r2SCAN meta-GGA run on InGaZnO4 in the amorphous state, O atom (bonded to 1 In, 1 Ga and 1 Zn; 2.87 Å from the defect) at an O vacancy holding one H (charge +1; as H on metal; the missing O was bonded to 1 In, 2 Ga and 1 Zn; nearest metals Zn at 2.0 Å, Ga at 2.2 Å, In at 2.3 Å, Zn at 3.3 Å and Ga at 3.4 Å) (remark: such values missed their lab check; a learned potential made the glass; includes a lasting rearrangement of the glass) finished: ¹⁷O QCC (C_Q) = 5.47 MHz, quadrupolar asymmetry = 0.15
LAK on r2SCAN geometries run on a-InGaO (In:Ga = 1:2), O atom (bonded to 1 In and 3 Ga; to 1 In and 2 Ga without the defect; 3.02 Å from the defect) at interstitial H (charge -1; as a hydroxyl; nearest metals Ga at 2.3 Å, Ga at 2.5 Å, In at 2.7 Å, Ga at 2.9 Å and In at 3.1 Å) (remark: such values missed their lab check; a learned potential made the glass; metals trap two of the electrons, and in HSE06 such forms are almost never as stable as charge +1) finished: ¹⁷O QCC (C_Q) = -3.44 MHz
LAK on r2SCAN geometries run on amorphous indium gallium zinc oxide with an atomic ratio of In:Ga:Zn = 2:2:1, O atom (bonded to 4 In; 3.74 Å from the defect) at interstitial H (charge +1; as a hydroxyl; nearest metals Zn at 2.5 Å, Zn at 2.6 Å, Ga at 2.7 Å, In at 2.7 Å and In at 2.9 Å) (remark: such values missed their lab check; a learned potential made the glass) finished: ¹⁷O QCC (C_Q) = -2.00 MHz
HSE06 on r2SCAN geometries run on a-InGaO (In:Ga = 3:1), O atom (bonded to 3 In and 1 Ga at 2.10 to 2.19 Å), pristine, quenched model 4 (remark: such values missed their lab check; a learned potential made the glass) finished: ¹⁷O QCC (C_Q) = -1.65 MHz
LAK on r2SCAN geometries run on amorphous indium gallium zinc oxide with an atomic ratio of In:Ga:Zn = 1:2:1, O atom (bonded to 1 In and 2 Ga; 3.35 Å from the defect) at an O vacancy (charge +2; the missing O was bonded to 3 Ga; nearest metals Ga at 2.5 Å, Ga at 2.7 Å, Ga at 3.3 Å, Zn at 3.3 Å and Zn at 3.4 Å) (remark: such values missed their lab check; a learned potential made the glass; includes a lasting rearrangement of the glass) finished: ¹⁷O QCC (C_Q) = 4.21 MHz
r2SCAN meta-GGA run on amorphous indium gallium zinc oxide with an atomic ratio of In:Ga:Zn = 1:1:2, O atom (bonded to 3 In and 1 Ga; 3.81 Å from the defect) at interstitial H (charge -1; as H on metal; nearest metals Zn at 1.7 Å, In at 1.9 Å, Zn at 2.7 Å, Ga at 2.9 Å and Zn at 3.4 Å) (remark: such values missed their lab check; a learned potential made the glass; usually not the lowest form at this charge; includes a lasting rearrangement of the glass; the sign means little, as η is near 1) finished: ¹⁷O QCC (C_Q) = 1.57 MHz, quadrupolar asymmetry = 0.98
r2SCAN meta-GGA run on amorphous In-Ga-Zn oxide (In:Ga:Zn = 1:1:4), O atom (bonded to 1 In, 1 Ga and 1 Zn; to 1 In, 1 Ga and 2 Zn without the defect; 3.77 Å from the defect) at interstitial H (charge +1; as a hydroxyl; nearest metals Ga at 2.4 Å, Zn at 2.6 Å, In at 2.6 Å, Ga at 3.1 Å and Ga at 3.5 Å) (remark: such values missed their lab check; a learned potential made the glass; the sign means little, as η is near 1) finished: ¹⁷O QCC (C_Q) = 3.23 MHz, quadrupolar asymmetry = 0.97
HSE06 on r2SCAN geometries run on Ga2O3 in the amorphous state, O atom (bonded to 3 Ga; 2.50 Å from the defect) at an O vacancy holding one H (charge -1; as H on metal; the missing O was bonded to 4 Ga; nearest metals Ga at 1.2 Å, Ga at 1.5 Å, Ga at 3.2 Å, Ga at 3.4 Å and Ga at 3.4 Å) (remark: such values missed their lab check; a learned potential made the glass; metals trap two of the electrons, and in HSE06 such forms are almost never as stable as charge +1) finished: ¹⁷O QCC (C_Q) = 6.03 MHz
r2SCAN meta-GGA run on amorphous In-Ga-Zn oxide (In:Ga:Zn = 1:3:2), O atom (bonded to 1 In, 1 Ga and 1 Zn; 2.90 Å from the defect) at an O vacancy holding one H (charge -1; as H on metal; the missing O was bonded to 2 In, 1 Ga and 1 Zn; nearest metals Ga at 1.8 Å, In at 1.9 Å, Zn at 2.6 Å, In at 3.0 Å and Ga at 3.6 Å) (remark: such values missed their lab check; a learned potential made the glass; it may ionize in a larger cell; metals trap two of the electrons, and in HSE06 such forms are almost never as stable as charge +1) finished: ¹⁷O QCC (C_Q) = 5.23 MHz, quadrupolar asymmetry = 0.43
r2SCAN meta-GGA run on a-InZnO (In:Zn = 1:3), O atom (bonded to 1 In and 3 Zn at 1.99 to 2.25 Å), pristine, quenched model 3 (remark: such values missed their lab check; a learned potential made the glass) finished: ¹⁷O QCC (C_Q) = 1.66 MHz, quadrupolar asymmetry = 0.82
r2SCAN meta-GGA run on amorphous In-Zn oxide (In:Zn = 1:2), O atom (bonded to 1 In and 3 Zn at 1.93 to 2.16 Å), defect-free, quenched sample 1 (remark: such values missed their lab check; a learned potential made the glass) finished: ¹⁷O QCC (C_Q) = -2.31 MHz, quadrupolar asymmetry = 0.66
LAK on r2SCAN geometries run on amorphous indium gallium zinc oxide with an atomic ratio of In:Ga:Zn = 2:1:2, O atom (neighbours Ga at 1.90 Å (which has 3 O), In at 2.21 Å (5 O), In at 2.35 Å (6 O), In at 2.41 Å (6 O); 2.64 Å from the defect) at interstitial H (charge -1; as H on metal; nearest metals Ga at 1.6 Å, Ga at 2.1 Å, Zn at 2.9 Å, Ga at 3.2 Å and Ga at 3.2 Å) (remark: such values missed their lab check; a learned potential made the glass; usually not the lowest form at this charge) finished: ¹⁷O QCC (C_Q) = -3.45 MHz, quadrupolar asymmetry = 0.13
HSE06 on r2SCAN geometries run on amorphous indium gallium zinc oxide with an atomic ratio of In:Ga:Zn = 3:1:1, O atom (bonded to 4 In; 3.32 Å from the defect) at an O vacancy holding one H (charge -1; as H on metal; the missing O was bonded to 2 In and 1 Ga; nearest metals Ga at 1.9 Å, In at 2.2 Å, In at 2.5 Å, In at 3.5 Å and In at 3.7 Å) (remark: such values missed their lab check; a learned potential made the glass; it may ionize in a larger cell; metals trap two of the electrons, and in HSE06 such forms are almost never as stable as charge +1) finished: ¹⁷O QCC (C_Q) = 2.85 MHz
LAK on r2SCAN geometries run on amorphous indium gallium zinc oxide with an atomic ratio of In:Ga:Zn = 4:2:3, O atom (bonded to 2 In and 1 Zn; to 1 In and 2 Zn without the defect; 2.29 Å from the defect) at an O vacancy holding one H (charge +1; as H on metal; the missing O was bonded to 3 In and 1 Zn; nearest metals In at 1.9 Å, Zn at 2.0 Å, In at 2.5 Å, In at 3.1 Å and Zn at 3.5 Å) (remark: such values missed their lab check; a learned potential made the glass) finished: ¹⁷O QCC (C_Q) = 4.48 MHz
r2SCAN meta-GGA run on amorphous indium gallium zinc oxide with an atomic ratio of In:Ga:Zn = 2:3:1, O atom (bonded to 1 In and 2 Ga; 2.86 Å from the defect) at an O vacancy holding one H (charge +1; as H on metal; the missing O was bonded to 2 In, 1 Ga and 1 Zn; nearest metals Ga at 1.8 Å, In at 2.1 Å, Zn at 2.5 Å, In at 2.5 Å and In at 3.6 Å) (remark: such values missed their lab check; a learned potential made the glass) finished: ¹⁷O QCC (C_Q) = 4.41 MHz, quadrupolar asymmetry = 0.46